First-principles data

PBEsol predicts that KH<sub>2</sub>PO<sub>3</sub>S (space group #8) (under biaxial strain of -0.5% in the (010) plane) has a d<sub>max</sub> from P to its first coordination shell of 1.582 Å and a (010) out-of-plane strain of 0.301 %.

PBEsol predicts that LaAsP2 (space group C2/m) (-1.5% biaxial strain in the (010) plane) has a d<sub>max</sub> from P to its first coordination shell of 2.426 Å and a (010) out-of-plane strain of 1.555 %.

r²SCAN gives AlInPAs (space group #6) (-1.5% strain applied along the [010] axis) a d<sub>max</sub> from P to its first coordination shell of 2.574 Å and an average lateral strain of 0.385 %.

PBE gives ordered InP<sub>0.8</sub>As<sub>0.2</sub> (space group #44) (+3% strain applied along the [010] axis) a d<sub>max</sub> from P to its first coordination shell of 2.610 Å and an average lateral strain of -0.800 %.

PBE predicts that K2MnPI (space group Ima2) (remark: not the ground state) has a d<sub>max</sub> from P to its first coordination shell of 2.365 Å.

PBE predicts that AlGa<sub>3</sub>P<sub>3</sub>As (space group #38) has a d<sub>max</sub> from P to its first coordination shell of 2.411 Å.

PBE predicts that Nb<sub>4</sub>Ta<sub>2</sub>AsP<sub>5</sub> (space group #8) (+0.5% strain applied along the [001] axis) has a d<sub>max</sub> from P to its first coordination shell of 2.572 Å and an average lateral strain of -0.185 %.

PBE gives ordered NbAs<sub>0.25</sub>P<sub>0.75</sub> (space group #8) (under biaxial strain of +0.8% in the (100) plane) a d<sub>max</sub> from P to its first coordination shell of 2.590 Å and a (100) out-of-plane strain of -0.739 %.

PBE gives ordered CrP<sub>0.5</sub>As<sub>0.5</sub> (space group #31) (+2% strain applied along the [010] axis) a d<sub>max</sub> from P to its first coordination shell of 2.806 Å and an average lateral strain of -0.521 %.

r²SCAN predicts that InGaAl2P4 (space group Pm) (+0.75% uniaxial strain along [010]) has a d<sub>max</sub> from P to its first coordination shell of 2.553 Å and an average lateral strain of -0.177 %.

rev-vdW-DF2 predicts that Al<sub>2</sub>B<sub>4</sub>N<sub>5</sub>P (space group #8) (under biaxial strain of +1.6% in the (001) plane) has a d<sub>max</sub> from P to its first coordination shell of 1.969 Å and a (001) out-of-plane strain of -3.968 %.

PBE gives ordered GaP<sub>0.75</sub>Sb<sub>0.25</sub> (space group #38) (+1.5% strain applied along the [100] axis) a d<sub>max</sub> from P to its first coordination shell of 2.478 Å and an average lateral strain of -0.332 %.

PBE+D3(BJ) predicts that GaB<sub>5</sub>N<sub>4</sub>P<sub>2</sub> (space group #38) (3 GPa) has a d<sub>max</sub> from P to its first coordination shell of 1.792 Å and a volume change of -6.946 %.

PBE gives Zr<sub>2</sub>Sr<sub>2</sub>P<sub>3</sub>Cl<sub>3</sub> (space group #38) a d<sub>max</sub> from P to its first coordination shell of 2.569 Å.

PBEsol predicts that CrTaP<sub>8</sub> (space group #5) (under biaxial strain of -2% in the (001) plane) has a d<sub>max</sub> from P to its first coordination shell of 2.472 Å and a (001) out-of-plane strain of 0.778 %.

PBEsol predicts that WP<sub>2</sub> (tungsten diphosphide) (space group #12) (+0.8% strain applied along the [010] axis) has a d<sub>max</sub> from P to its first coordination shell of 2.768 Å and an average lateral strain of -0.131 %.